Computed values

Within r²SCAN, tetragonal Fe2Pt in P4/mmm is found to have a magnetic moment per atom of 2.13 μB per atom.
hexagonal Al3BC3 in P63/mmc was studied in r²SCAN, where its magnetic moment per atom equals 0.00 μB per atom.
tetragonal Ga4AlN5 in I-4 was studied in r2SCAN+rVV10, where its magnetic moment per atom equals 0.00 μB per atom.
Within HSEsol, orthorhombic Zn5Te4S in Imm2 is found to have a magnetic moment per atom of 0.00 μB per atom.
triclinic PdPtTi4Sn14O40 in P-1 was studied in r2SCANh, where its magnetic moment per atom equals 0.00 μB per atom.
Within r2SCAN+rVV10, KZn6S6Cl in Pmn21 is found to have a magnetic moment per atom of 0.00 μB per atom.
monoclinic Mg7Cu8CdP8 in Pm was studied in r²SCAN, where its magnetic moment per atom equals 0.00 μB per atom.
orthorhombic NbRh5 in Cmmm was studied in r²SCAN, where its magnetic moment per atom equals 0.00 μB per atom.
Within r²SCAN, Ca7Mg2Te4Se5 in Imm2 is found to have a magnetic moment per atom of 0.00 μB per atom.
SrPbTe2 in P4/mmm was studied in r2SCAN+rVV10, where its magnetic moment per atom equals 0.00 μB per atom.
tetragonal HgCdGeSiP4 in I-4 was studied in r²SCAN, where its magnetic moment per atom equals 0.00 μB per atom.
Within r²SCAN, trigonal NiCuGa3 in P3m1 is found to have a magnetic moment per atom of 0.00 μB per atom.
monoclinic W3Re2O16 in C2 was studied in r2SCAN+U+rVV10, where its magnetic moment per atom equals 0.00 μB per atom.
rhombohedral ZrTe (zirconium monotelluride) in R-3m was studied in r²SCAN (remark: the magnetic order is undecided), where its magnetic moment per atom equals 0.10 μB per atom.
monoclinic LaBiO4 in C2/c was studied in r²SCAN, where its magnetic moment per atom equals 0.00 μB per atom.
monoclinic TiWMo6Co8Si8 in Pm was studied in r²SCAN, where its magnetic moment per atom equals 0.00 μB per atom.